crystal  space group  system  method  remark  result
gas-phase dissociation AlCl(NMe3)⁺ → AlCl⁺ + NMe3  -  -  ωB97M-V//ωB97X-D3(BJ)  not checked against measurements  energy change on dissociation at 0 K 2.91 eV
MoP  P-6m2  isolated [0001] nanowire with a diameter of 0.76 nm, made, 10 atoms per unit cell, composition Mo5P5  PBEsol + non-self-consistent spin-orbit coupling on rescaled r2SCAN geometries  functionals differ widely on its moments; run without spin, though it may be magnetic  N(EF) 0.662 states/(eV atom)
amorphous 3:1:1 indium-gallium-zinc oxide  -  O atom (bonded to 2 In and 2 Ga; to 2 In and 1 Ga without the defect; 2.98 Å from the defect) at interstitial H (charge -1; as a hydroxyl; nearest metals Ga at 2.5 Å, In at 2.7 Å, In at 3.0 Å, In at 3.0 Å and In at 3.3 Å)  HSE06 on r2SCAN geometries  such values missed their lab check; a learned potential made the glass; it may ionize in a larger cell; metals trap two of the electrons, and in HSE06 such forms are almost never as stable as charge +1; includes a lasting rearrangement of the glass  NQCC C_Q for ¹⁷O 2.60 MHz
Si(111), with one Cl on each top Si atom  -  etch step (*Si)SiCl3 → *SiCl + SiCl2(g) (SiCl2 leaving; once the site has reacted with 2 HCl), 1.15 nm² cell  transition-state theory on HSE06-D3(BJ)//r2SCAN+rVV10  r2SCAN+rVV10 missed its lab check on barriers; includes the strain of a crowded layer  log10[k(25 °C)/s⁻¹] for crossing the barrier 6.1; log10[k(250 °C)/s⁻¹] for crossing the barrier 9.3; log10[k(600 °C)/s⁻¹] for crossing the barrier 11.0
amorphous GaZnO_x (Ga/Zn = 1/1)  -  Ga atom (bonded to 4 O; 3.29 Å from the defect) at an O vacancy holding one H (charge -1; as H on metal; the missing O was bonded to 1 Ga and 3 Zn; nearest metals Ga at 1.5 Å, Zn at 1.7 Å, Zn at 1.8 Å, Zn at 2.0 Å and Ga at 3.3 Å)  r2SCAN meta-GGA  such values missed their lab check; a learned potential made the glass; metals trap two of the electrons, and in HSE06 such forms are almost never as stable as charge +1  C_Q(⁷¹Ga) -24.8 MHz; quadrupolar asymmetry 0.33
amorphous SiO2 on rutile SnO2(101)  -  Sn atom (bonded to 6 O at 1.98 to 2.12 Å; 1.3 Å into the rutile SnO2 from the interface) in a stack  HSE06 ΔSCF  atoms' shifts narrowly missed their lab check; one small model of the interface  core-level Sn 3d binding-energy shift (relative to the mean line inside the rutile SnO2) 0.36 eV
the gas-phase dissociation H2S2 → SH + SH  -  parent molecule: disulfane  ωB97M-V//ωB97X-D3(BJ)  not checked against measurements  ΔE_diss(0 K) 2.72 eV
gas-phase dissociative ionization e⁻ + Se(iPr) → Se + iPr⁺ + 2 e⁻  -  -  PBE0-D3(BJ)//ωB97X-D3(BJ)  not checked against measurements  minimum energy thermochemically required for the reaction at 0 K 9.91 eV
surface reaction CNH2* → CNH* + H* on the Si-terminated PtSi(011) surface (axes b < a < c)  -  -  harmonic transition-state theory on rev-vdW-DF2  this method missed its lab check on barriers  base-10 logarithm of the per-site reverse rate constant in s⁻¹ at 300 °C and unit coverages 4.1
reaction Ni(CH2CHCH2)Cp(g) + 15/4 Al(CH3)3(g) → NiAl(s) + 11/4 Al(CH3)2Cp(g) + 27/4 H2(g)  -  -  ωB97M(2) with measured sublimation enthalpies and rev-vdW-DF2's formation energy of the solid  the same calculation in ωB97M-V missed its lab check  ΔHr at 298 K 1.94 eV
SrAg2Ge2  I4/mmm  -  RPBE + Boltzmann transport  the same calculation in r2SCAN missed its lab check  phonon-limited electron mean free path at 295 K along the a axis, calculated as ρλ divided by the phonon-limited resistivity 9.87 nm; c-axis electron mean free path at 295 K, ρλ/ρph 11.7 nm; current-weighted electron mean free path along the a axis at 295 K 10.6 nm; current-weighted electron MFP along c at 295 K 11.8 nm
amorphous HfO2 with 6.7 OH per nm²  -  O atom (bonded to C, and to Hf of the surface) of intact adsorbed EtCOOH, coverage 0.84 per nm²  PBEsol ΔSCF on r2SCAN+rVV10 geometries  its lab check passed, but had no case like this; one small patch, and a learned potential made the glass  O 1s XPS binding energy referred to the vacuum level of the surface before adsorption and calibrated to a single measured peak 537.28 eV; O 1s BE shift from the substrate signal 2.76 eV
gaseous GeF4(OH2)  -  name: aquatetrafluorogermanium  binary-encounter-Bethe (BEB) theory on Hartree-Fock orbitals with an ωB97M-V threshold  not checked against measurements  electron-impact total ionization cross section (TICS) at 200 eV 7.46 Å²; electron-impact total ionization cross section (TICS) at 500 eV 4.96 Å²; electron-impact total ionization cross section (TICS) at 1000 eV 3.17 Å²
Mo(110) whose terrace holds 0.9 I atoms per nm²  -  etch step *Mo + *I → MoI(g) (the Mo is an adatom, and takes I from the terrace), cell area 1.12 nm²  r2SCAN+rVV10  -  qTS(I) of the reacting atom (Bader) -0.48 e
HfO4Si  I41/amd  F at the O position paired with Ti at the Hf position, charge state +1, Cs symmetry  PBEsol at r2SCAN's lattice  -  bond length r(F–Si) in the defect centre 1.662 Å
amorphous InZnO_x (In/Zn = 1/5)  -  O atom (bonded to 1 In and 3 Zn at 1.91 to 2.16 Å), quenched structure 2, no defects  HSE06 on r2SCAN geometries  such values missed their lab check; a learned potential made the glass  NQCC C_Q for ¹⁷O -1.71 MHz